Computed values

According to r²SCAN, a substitutional nickel impurity at the zinc site (Ni_{Zn}) (next to 4 Al, 4 Hf and 4 Zn) in Hf2Zn3Al3 (Pmmm) (substituted fraction x = 1/12) (remark: doubtful: the average over energy may be far from the value at the Fermi level itself, and can even change the other way) has a mean density of states in a window of roughly ±0.4 eV centred on EF of 0.296 states/eV per atom.
At the r²SCAN level, a neutral niobium monovacancy (V_{Nb}) (next to 3 Nb and 5 Ta) in Ta6Nb5 (C2/m) (33 atoms/cell) shows a mean density of states in a window of roughly ±0.4 eV centred on EF of 1.257 states/eV per atom.